First-principles data

Crystal & Symmetry & Case & experiment & Theory & Remark & Result \\
\hline
Na2TeF6 & P-31m & P-31m order with 33% unlike pairs & - & SOGGA & - & onset of strong absorption (10 per μm) 2.273 eV; reflectance at 589 nm 21.31 %; refractive index at 589 nm 2.713; extinction coefficient at 589 nm 0.060; refractive index at 193 nm 1.443; extinction coefficient at 193 nm 1.286 \\
rhombohedral TaBiBa2O6 & - & under 6 GPa pressure & - & HSE06 & - & onset of strong absorption (10 per μm) 4.233 eV; reflectance at 589 nm 13.88 %; refractive index at 589 nm 2.188; extinction coefficient at 589 nm 0.000; refractive index at 193 nm 2.705; extinction coefficient at 193 nm 0.929 \\
SrMgO4 & C2 & +1.5% biaxial strain in the (100) plane, other dimensions held & - & HSE06 & - & onset of strong absorption (10 per μm) 5.560 eV; reflectance at 589 nm 6.515 %; refractive index at 589 nm 1.685; extinction coefficient at 589 nm 0.000; refractive index at 193 nm 1.937; extinction coefficient at 193 nm 0.263 \\
SiC & P3m1, trigonal & under +0.75% shear between [11-20] and [0001] & unstrained SiC (wurtzite, P63mc): refractive index 2.648 (at 589.5 nm) & PBEsol & - & onset of strong absorption (10 per μm) 4.485 eV; reflectance at 589 nm 23.00 %; refractive index at 589 nm 2.843; extinction coefficient at 589 nm 0.000; refractive index at 193 nm 4.027; extinction coefficient at 193 nm 2.064 \\
Lu3O4At & P4/mmm & - & - & PBEsol & - & onset of strong absorption (10 per μm) 3.151 eV; reflectance at 589 nm 21.15 %; refractive index at 589 nm 2.699; extinction coefficient at 589 nm 0.094; refractive index at 193 nm 2.569; extinction coefficient at 193 nm 1.556 \\
TlCs2Cl5 & I4mm, tetragonal & - & - & B3PW91 & - & onset of strong absorption (10 per μm) 4.384 eV; reflectance at 589 nm 6.798 %; refractive index at 589 nm 1.705; extinction coefficient at 589 nm 0.000; refractive index at 193 nm 2.142; extinction coefficient at 193 nm 0.644 \\
ZrSrTeO6 & P312, trigonal & under 3 GPa pressure & - & TPSS & - & onset of strong absorption (10 per μm) 4.076 eV; reflectance at 589 nm 11.46 %; refractive index at 589 nm 2.024; extinction coefficient at 589 nm 0.000; refractive index at 193 nm 2.207; extinction coefficient at 193 nm 0.636 \\
LiBSe2 & I-42d, tetragonal & uniaxial [001] strain of -0.5% & - & PBEsol & - & onset of strong absorption (10 per μm) 3.713 eV; reflectance at 589 nm 22.98 %; refractive index at 589 nm 2.841; extinction coefficient at 589 nm 0.000; refractive index at 193 nm 2.280; extinction coefficient at 193 nm 2.312 \\
coesite (SiO2) & - & (100) biaxial strain, ε = +2% & unstrained SiO2 (coesite, C2/c): refractive index 1.6 (at 589 nm) & GW (G0W0 from r²SCAN) & - & onset of strong absorption (10 per μm) 10.52 eV; reflectance at 589 nm 4.006 %; refractive index at 589 nm 1.500; extinction coefficient at 589 nm 0.000; refractive index at 193 nm 1.573; extinction coefficient at 193 nm 0.000 \\
HfSi3C4 & Amm2, orthorhombic & Imm2-type order, 42% pairs of dissimilar atoms & - & r2SCAN & - & onset of strong absorption (10 per μm) 2.995 eV; reflectance at 589 nm 28.66 %; refractive index at 589 nm 3.304; extinction coefficient at 589 nm 0.026; refractive index at 193 nm 2.774; extinction coefficient at 193 nm 2.020 \\
Sc4P2SbAsO16 & Immm, orthorhombic & uniaxial [010] strain of +2.4% & - & HSE06 & - & onset of strong absorption (10 per μm) 6.113 eV; reflectance at 589 nm 10.72 %; refractive index at 589 nm 1.974; extinction coefficient at 589 nm 0.000; refractive index at 193 nm 2.594; extinction coefficient at 193 nm 0.294 \\
CoCl3 & P-31m, trigonal & - & - & r²SCAN+rVV10 & - & onset of strong absorption (10 per μm) 1.946 eV; reflectance at 589 nm 26.72 %; refractive index at 589 nm 2.967; extinction coefficient at 589 nm 0.678; refractive index at 193 nm 1.341; extinction coefficient at 193 nm 1.185 \\
Ga5H9 & I4mm, tetragonal & under 2 GPa pressure & - & r²SCAN+D4 & - & onset of strong absorption (10 per μm) 2.875 eV; reflectance at 589 nm 19.95 %; refractive index at 589 nm 2.614; extinction coefficient at 589 nm 0.000; refractive index at 193 nm 1.497; extinction coefficient at 193 nm 1.636 \\
KSrSb & P4/nmm & - & - & r2SCAN & - & onset of strong absorption (10 per μm) 2.218 eV; reflectance at 589 nm 27.59 %; refractive index at 589 nm 3.172; extinction coefficient at 589 nm 0.344; refractive index at 193 nm 0.786; extinction coefficient at 193 nm 0.864 \\
Si2C3 & C2/m, monoclinic & - & - & PBEsol & - & onset of strong absorption (10 per μm) 2.400 eV; reflectance at 589 nm 32.90 %; refractive index at 589 nm 3.667; extinction coefficient at 589 nm 0.278; refractive index at 193 nm 2.922; extinction coefficient at 193 nm 2.359 \\
InB3N2P2 & Pmm2, orthorhombic & (010) biaxial strain, ε = +1.5% & - & HSE06 & - & onset of strong absorption (10 per μm) 1.059 eV; reflectance at 589 nm 32.45 %; refractive index at 589 nm 3.112; extinction coefficient at 589 nm 1.232; refractive index at 193 nm 2.126; extinction coefficient at 193 nm 0.718 \\
chalcopyrite CuBSe2 & - & (100) biaxial strain, ε = +1% & - & HSE06 & - & onset of strong absorption (10 per μm) 3.597 eV; reflectance at 589 nm 23.13 %; refractive index at 589 nm 2.853; extinction coefficient at 589 nm 0.000; refractive index at 193 nm 2.063; extinction coefficient at 193 nm 1.734 \\
GaBr2 & C2/m, monoclinic & under 1.5 GPa pressure & - & GW (G0W0 from r²SCAN) & - & onset of strong absorption (10 per μm) 4.828 eV; reflectance at 589 nm 11.44 %; refractive index at 589 nm 2.022; extinction coefficient at 589 nm 0.000; refractive index at 193 nm 2.265; extinction coefficient at 193 nm 0.671 \\
Sr3MoO6 & C2/m & - & - & HSE06 & - & onset of strong absorption (10 per μm) 4.306 eV; reflectance at 589 nm 12.37 %; refractive index at 589 nm 2.085; extinction coefficient at 589 nm 0.000; refractive index at 193 nm 1.657; extinction coefficient at 193 nm 0.582 \\
Bi3O4At & P4/mmm, tetragonal & - & - & PBEsol & - & onset of strong absorption (10 per μm) 2.426 eV; reflectance at 589 nm 29.31 %; refractive index at 589 nm 3.349; extinction coefficient at 589 nm 0.192; refractive index at 193 nm 2.081; extinction coefficient at 193 nm 1.869 \\
YbTlF3 & Pm-3m, cubic & - & - & HSE06 & - & onset of strong absorption (10 per μm) 5.814 eV; reflectance at 589 nm 6.162 %; refractive index at 589 nm 1.660; extinction coefficient at 589 nm 0.000; refractive index at 193 nm 2.160; extinction coefficient at 193 nm 0.345 \\
Hg4Se3S & Pm, monoclinic & - & - & r²SCAN+D4 & - & onset of strong absorption (10 per μm) 2.555 eV; refractive index at 589 nm 3.425; extinction coefficient at 589 nm 0.174; refractive index at 193 nm 1.154; extinction coefficient at 193 nm 1.961 \\
Sr3GeO & Pnma, orthorhombic & - & - & r2SCAN & doubtful: the k-mesh, or the interpolation on it, may be too coarse & onset of strong absorption (10 per μm) 0.989 eV; reflectance at 589 nm 38.81 %; refractive index at 589 nm 3.828; extinction coefficient at 589 nm 1.310 \\
LuYC3N6 & R3, rhombohedral & lattice fixed to that of LuScC3N6 & - & PBEsol & - & onset of strong absorption (10 per μm) 3.746 eV; reflectance at 589 nm 15.10 %; refractive index at 589 nm 2.271; extinction coefficient at 589 nm 0.000; refractive index at 193 nm 1.741; extinction coefficient at 193 nm 1.123 \\
Sc2Se3 & Pnma, orthorhombic & - & - & mBEEF & - & onset of strong absorption (10 per μm) 1.916 eV; reflectance at 589 nm 34.19 %; refractive index at 589 nm 3.728; extinction coefficient at 589 nm 0.550; refractive index at 193 nm 1.365; extinction coefficient at 193 nm 1.662 \\
Ir4Sb4TeS3 & R3 & - & - & MS-B86bl & - & onset of strong absorption (10 per μm) 1.775 eV; reflectance at 589 nm 48.78 %; refractive index at 589 nm 5.320; extinction coefficient at 589 nm 1.266; refractive index at 193 nm 1.784; extinction coefficient at 193 nm 2.619 \\
CaAg2SiS4 & Pmn21, orthorhombic & - & - & PBEsol & - & onset of strong absorption (10 per μm) 3.029 eV; reflectance at 589 nm 23.00 %; refractive index at 589 nm 2.843; extinction coefficient at 589 nm 0.006; refractive index at 193 nm 1.978; extinction coefficient at 193 nm 1.465 \\
MoMn3O6 & R-3, rhombohedral & - & - & optB88-vdW+U & - & onset of strong absorption (10 per μm) 1.327 eV; reflectance at 589 nm 20.14 %; refractive index at 589 nm 2.228; extinction coefficient at 589 nm 0.860; refractive index at 193 nm 2.283; extinction coefficient at 193 nm 1.157 \\
orthorhombic ZnCu2SiSe4 & - & under 1 GPa pressure & - & HSE06 & - & onset of strong absorption (10 per μm) 3.272 eV; reflectance at 589 nm 24.46 %; refractive index at 589 nm 2.956; extinction coefficient at 589 nm 0.047; refractive index at 193 nm 2.632; extinction coefficient at 193 nm 1.558 \\
Sn2O3H2 & R-3, rhombohedral & - & - & HSE06+D3 & - & onset of strong absorption (10 per μm) 4.955 eV; reflectance at 589 nm 8.149 %; refractive index at 589 nm 1.799; extinction coefficient at 589 nm 0.000; refractive index at 193 nm 2.068; extinction coefficient at 193 nm 0.654 \\
Ga2GeO5 & Cmcm, orthorhombic & - & - & HSE06 & - & onset of strong absorption (10 per μm) 5.775 eV; reflectance at 589 nm 8.668 %; refractive index at 589 nm 1.835; extinction coefficient at 589 nm 0.000; refractive index at 193 nm 2.111; extinction coefficient at 193 nm 0.233 \\
AgK2AsSeS3 & Cm, monoclinic & - & - & HSE06 & - & onset of strong absorption (10 per μm) 2.456 eV; reflectance at 589 nm 21.30 %; refractive index at 589 nm 2.714; extinction coefficient at 589 nm 0.009; refractive index at 193 nm 2.239; extinction coefficient at 193 nm 1.107 \\